DFT results

MS-PBEl gives MgPb4S3Se2 [#139] a calculated direct band gap of 1.081 eV.